Simulation summary

Compound & System & Theory & Remark & Density of atomic contacts across the interface between film-side O and electrode-side Ir [per nm²] & Length of the shortest contact between oxygen in the film and iridium in the electrode [Å] & Average O–Ir contact length (O in the film, Ir in the electrode) [Å] & Density of atomic contacts across the interface between film-side Hf and electrode-side O [per nm²] & Length of the shortest contact between hafnium in the film and oxygen in the electrode [Å] & Average Hf–O contact length (Hf in the film, O in the electrode) [Å] \\
\hline
shorted capacitor of tetragonal (P42/nmc) Hf0.5Zr0.5O2 (100) between O-ended IrO2(100) electrodes & 8 cation planes thick, ordered alloy, clamped to the polar phase's lattice, pseudocubic indices, fourfold axis in the plane along the polar phase's long axis, rutile IrO2 strained to fit the film, abrupt single-domain model, at the narrower of its two interfaces & r2SCAN+rVV10 & not checked against measurements; an electrode reconstructed; the film reconstructed here & 8.8 & 1.96 & 2.01 & 3.8 & 1.99 & 2.10 \\